r2SCAN run on Ga4Al2Se3S3, atomically thin sheet (remark: doubtful) finished: electron affinity = 3.7 eV
revPBE+D3(BJ) run on Sr2CN2Cl2 (C2/m), (010) surface, 6.3 Å film finished: electron affinity = 1.4 eV